When the Mn_i defect in bixbyite yttrium sesquioxide (atoms exchanged with reservoirs of the pure elements) is calculated with r²SCAN with HSE06 band edges (remark: a lower state may be missing; not checked against measurements), the midgap formation energy is 1.59 eV and the most stable charge state with the Fermi level at midgap is 2 e. When 4H-SiC(0001) with one H per top Si atom, after an uptake of 6.1 HF nm⁻² (periodic surface cell, 0.98 nm² in area) is calculated with r²SCAN+rVV10 (remark: a rebuilt layer, which a real surface needn't reach; on the hexagonally stacked one of this polytype's two terraces), the mean Bader charge per added hydrogen atom bonded to 1 C is 0.04 e. We ran optB88-vdW//rev-vdW-DF2 on the reaction H2O* → OH* + H* on Ru(0001) precovered with 2.0 CH2CHCHCH2 per nm² (1.02 nm² cell) (remark: the same calculation in rev-vdW-DF2 missed its lab check on clean surfaces' barriers) and found that its forward barrier E_a,fwd, referenced to the adsorbed reactant is 0.65 eV, its reverse barrier height, E_b,rev, from products at infinite separation on the surface is 1.16 eV and its change in transition-state energy from the clean surface, with both energies relative to the gas is -0.06 eV. When the etch step SF6(g) → 2 F (each on 1 Ni) + SF4 (on 1 Ni), where the SF4 is held only through its F, with no bond from its S to the surface (SF6 breaking its S-F bond) on clean NiO(100) surface (periodic surface cell, 1.38 nm² in area) is calculated with r²SCAN+rVV10 (remark: a structure isn't fully relaxed; no Hubbard U), the Bader atomic charge of the reacting nickel atom in the transition-state structure is 1.31 e, the Bader atomic charge of the reacting oxygen atom in the transition-state structure is -1.19 e, the Bader atomic charge of the reacting sulfur atom in the transition-state structure is 3.25 e and the Bader atomic charge of the reacting fluorine atom in the transition-state structure is -0.59 e. We ran r²SCAN+rVV10 on a single O atom on a pristine freestanding 1H-WSe2 monolayer (at the TS for diffusion through the layer) (remark: the highest hop lies on one face, not in the crossing) and found that its maximum guest harmonic frequency in the rigid-sheet approximation is 678 cm⁻¹, its harmonic frequency of the adsorbate's 2nd highest mode (frozen substrate) is 100 cm⁻¹ and its 3rd highest guest frequency from a partial Hessian with the sheet frozen, negative if imaginary is -199 cm⁻¹. When an N atom (in C10H31N5Ta; bonded to 2 C and Ta; one of 3 alike) of reacted Ta(NMe2)5 (turned into C10H31N5Ta (with H from the slab, on Ga and O)) on amorphous InGaZnO4 with 6.9 OH per nm² (coverage 0.86 per nm²) is calculated with r²SCAN ΔSCF on r²SCAN+rVV10 geometries (remark: not checked against measurements; one small patch, and a learned potential made the glass; the surface is metastable, as it has a lower form; other products may be lower), the N 1s BE shift, ref. N bonded to 2 C and Ta in gaseous Ta(NMe2)5, averaged over 5 such atoms is 0.06 eV, the initial-state contribution to the N 1s core-level binding-energy shift relative to N bonded to 2 C and Ta in gaseous Ta(NMe2)5, averaged over 5 such atoms is 0.97 eV and the screening contribution to the N 1s binding-energy shift relative to N bonded to 2 C and Ta in pentakis(dimethylamido)tantalum vapour, averaged over 5 such atoms is -0.91 eV. When Cu migration by the interstitial mechanism in cubic Sc2O3 in Ia-3 (path: the lowest for long-range travel, charge +2) is calculated with DFT-r2SCAN (remark: a rival form or path lies close; the supercell may bias an open shell's anisotropy; not checked against measurements), the activation energy for migration under hydrostatic strain, volume change -1.5% is 0.772 eV, the activation energy for migration under hydrostatic strain, volume change +1.5% is 0.707 eV, the lowest migration barrier over all orientations under +2% biaxial strain in the (001) plane is 0.568 eV, the lowest migration barrier over all orientations with uniaxial stress along [110] giving -1% strain is 0.730 eV and the lowest migration barrier over all orientations with uniaxial stress along [110] giving +1% strain is 0.692 eV. When the etch step *AlCl2 + HCl(g) → *AlCl2-Cl + H (on 1 Cl) (HCl splitting its H-Cl bond; once the site has reacted with 2 HCl) on adsorbate-free α-Al2O3(1-102) (simulation box with 1.22 nm² in-plane area) is calculated with HSE06-D3(BJ)//r²SCAN+rVV10 (remark: not checked against measurements; other bonds change too; the product isn't quite the equation's), the ΔE (separated reactants → product) is -0.35 eV. When an In atom (bonded to 5 O; 3.45 Å from the defect) at interstitial H (charge -1; as H on metal; nearest metals Ga at 1.6 Å, Zn at 1.8 Å, In at 2.5 Å, Zn at 2.7 Å and Ga at 3.1 Å) in amorphous In-Ga-Zn oxide (In:Ga:Zn = 4:1:1) is calculated with DFT-r2SCAN (remark: such values missed their lab check, which had only other elements; a learned potential made the glass; usually not the lowest form at this charge; includes a lasting rearrangement of the glass; the sign means little, as η is near 1), the ¹¹⁵In quadrupolar coupling constant C_Q is 183 MHz and the electric-field-gradient (EFG) asymmetry η is 0.94. When the ligand transfer F* + TiCl4 → Cl* + TiFCl3, which hands Cl to a top Zr atom (originally bonded to 5 F and 3 O; already with 1 Cl in place of as many F) on ZrO2(-111) (monoclinic, fluorinated surface, 18.0 F/nm²) (periodic surface cell, 1.33 nm² in area) is calculated with r²SCAN+rVV10 (remark: the starting surface has a lower form; the surface is metastable, as it has a lower form), the ZPVE correction to the adsorption energy before reaction is 0.01 eV. When Al on Ga's site next to a vacancy of Ga in wurtzite GaN in P63mc (charge -1, C1 symmetry) is calculated with DFT-r2SCAN, the defect bond length d_Al-N (shortest) is 1.811 angstrom and the net spin magnetic moment is 2 μB. When an O atom (bonded to 1 In, 1 Ga and 1 Zn at 1.82 to 2.31 Å) in amorphous 3:2:1 indium-gallium-zinc oxide (melt-quench model no. 5, without defects) is calculated with DFT-r2SCAN (remark: such values missed their lab check; a learned potential made the glass), the ¹⁷O C_Q is 4.06 MHz and the electric-field-gradient (EFG) asymmetry η is 0.83.